Relaxed structures from a DFT study of the ligand transfer F* + TiCl4 → Cl* + TiFCl3, which hands Cl to the added Al atom (originally bonded to 5 F; already with 1 Cl in place of as many F) on α-AlF3(01-12) with one added AlF3 unit

They can include metastable forms and reference structures, such as a clean host or a free molecule. Learned potentials proposed many of the starting structures, and made any amorphous part.

A slab (Al49Cl2F145), relaxed in r2SCAN+rVV10 with the first 56 atoms held:
196
Lattice="13.872 0 0 0.5614 13.8607 0 0 0 30" pbc="T T F"
F 6.68 0.451 6
F 13.616 0.451 6.001
F 3.353 3.916 6
F 10.285 3.914 6.001
F 6.958 7.379 6.001
F 13.898 7.383 6
F 3.633 10.847 6
F 10.57 10.849 6
F 1.965 0.369 7.363
F 8.901 0.369 7.363
F 3.991 1.794 7.396
F 10.927 1.794 7.397
F 5.574 3.834 7.363
F 12.509 3.834 7.362
F 0.663 5.26 7.395
F 7.6 5.259 7.396
F 2.246 7.3 7.363
F 9.181 7.299 7.362
F 4.272 8.725 7.396
F 11.207 8.725 7.395
F 5.854 10.765 7.363
F 12.791 10.765 7.363
F 0.944 12.19 7.396
F 7.88 12.19 7.396
Al 0.153 0.141 7.579
Al 7.089 0.141 7.579
Al 3.762 3.606 7.579
Al 10.697 3.606 7.58
Al 0.434 7.072 7.579
Al 7.37 7.071 7.579
Al 4.042 10.536 7.579
Al 10.978 10.537 7.579
Al 3.605 0.18 7.966
Al 10.541 0.18 7.967
Al 0.277 3.646 7.966
Al 7.214 3.645 7.967
Al 3.886 7.111 7.966
Al 10.822 7.111 7.965
Al 0.559 10.576 7.966
Al 7.494 10.576 7.966
F 6.93 1.913 8.076
F 13.866 1.913 8.076
F 2.002 3.298 8.083
F 8.938 3.297 8.086
F 3.603 5.378 8.076
F 10.539 5.378 8.075
F 5.611 6.763 8.085
F 12.546 6.763 8.082
F 7.211 8.843 8.075
F 14.147 8.843 8.077
F 2.283 10.227 8.084
F 9.219 10.228 8.083
F 3.883 12.308 8.076
F 10.819 12.308 8.077
F 5.891 13.693 8.084
F 12.827 13.693 8.084
F 11.048 3.35 9.423
F 0.81 6.831 9.411
F 7.741 6.805 9.427
F 4.419 10.246 9.416
F 11.353 10.277 9.43
F 8.048 13.732 9.421
F 4.105 3.348 9.459
F 1.079 13.771 9.46
F 3.291 0.621 9.6
F 10.257 0.603 9.625
F 6.932 4.061 9.624
F 13.857 4.052 9.603
F 3.565 7.517 9.617
F 10.496 7.541 9.611
F 7.184 10.996 9.617
F 14.12 10.971 9.623
F 5.481 0.589 10.839
F 4.568 12.382 10.821
F 12.413 0.616 10.949
F 7.642 2.01 10.9
F 9.066 4.083 10.945
F 4.264 5.46 10.911
F 11.197 5.495 10.886
F 5.722 7.512 10.877
F 12.655 7.575 10.875
F 0.947 8.943 10.935
F 7.871 8.941 10.894
F 2.409 10.973 10.885
F 9.344 10.999 10.889
F 11.507 12.418 10.895
F 0.68 2.021 11.014
F 2.127 4.054 11.007
Al 7.229 0.273 11.139
Al 10.807 3.747 11.147
Al 0.533 7.218 11.129
Al 7.47 7.199 11.146
Al 4.16 10.652 11.129
Al 11.098 10.682 11.149
Al 0.292 0.263 11.225
Al 3.896 3.717 11.219
Al 3.765 0.251 11.293
Al 0.381 3.77 11.321
Al 10.942 7.227 11.345
Al 10.697 0.288 11.371
Al 7.354 3.736 11.378
Al 4.007 7.186 11.354
Al 0.694 10.672 11.374
Al 7.631 10.672 11.355
F 12.509 3.401 11.538
F 13.967 5.54 11.501
F 3.513 1.996 11.635
F 10.41 2.05 11.627
F 5.626 3.367 11.587
F 7.087 5.501 11.625
F 2.246 6.872 11.604
F 9.19 6.891 11.613
F 3.772 8.955 11.613
F 10.686 8.988 11.617
F 5.876 10.346 11.613
F 12.809 10.342 11.629
F 7.387 12.437 11.618
F 14.312 12.412 11.605
F 2.592 13.767 11.586
F 9.502 13.805 11.619
F 6.911 0.737 12.882
F 10.616 4.218 12.914
F 14.087 7.576 12.904
F 7.14 7.655 12.885
F 3.852 11.119 12.87
F 10.795 11.159 12.89
F 0.054 0.564 12.982
F 3.754 4.143 12.965
F 4.808 13.732 12.972
F 11.086 0.018 13.092
F 7.704 3.484 13.117
F 0.52 3.77 13.063
F 4.388 6.914 13.071
F 11.328 6.964 13.064
F 1.079 10.426 13.107
F 8.016 10.389 13.078
F 2.231 0.64 14.242
F 4.338 2.025 14.299
F 9.082 0.635 14.421
F 11.233 2.184 14.397
F 2.345 7.528 14.367
F 9.281 7.6 14.368
F 4.52 9.029 14.405
F 11.462 9.102 14.404
F 5.995 10.995 14.418
F 8.169 12.526 14.4
Al 7.348 0.403 14.524
F 7.847 5.604 14.484
Al 7.542 7.338 14.538
Al 4.255 10.76 14.514
Al 11.199 10.843 14.542
F 12.948 11.049 14.467
F 2.218 3.389 14.65
Al 10.887 3.901 14.591
F 5.72 4.052 14.608
Al 0.609 7.363 14.571
F 1.299 12.528 14.569
Al 3.95 0.314 14.701
Al 0.482 0.42 14.749
Al 3.977 3.757 14.732
F 13.924 2.146 14.788
F 0.873 5.616 14.798
Al 10.873 0.421 14.923
Al 0.513 3.838 14.865
F 12.61 4.202 14.907
Al 4.105 7.262 14.897
Al 11.027 7.37 14.889
Al 7.768 10.78 14.914
Al 7.475 3.845 14.992
Al 0.841 10.809 14.971
F 5.7 0.043 15.089
F 9.278 3.524 15.118
F 3.745 5.482 15.118
F 10.67 5.579 15.097
F 5.912 6.998 15.108
F 12.828 7.061 15.106
F 2.647 10.459 15.135
F 9.568 10.499 15.111
F 4.146 12.441 15.092
F 12.644 0.085 15.158
F 7.192 2.022 15.178
F 0.516 8.997 15.154
F 7.433 8.983 15.154
F 11.074 12.481 15.158
F 1.181 0.814 16.428
F 3.609 0.752 16.384
F 10.545 0.89 16.485
F 3.695 3.175 16.461
F 3.78 7.704 16.468
F 10.726 7.78 16.472
F 7.461 11.229 16.485
F 7.302 4.241 16.595
F 0.538 11.134 16.572
Al 2.471 1.948 17.126
Cl 0.843 3.679 17.106
Cl 2.702 1.679 19.165
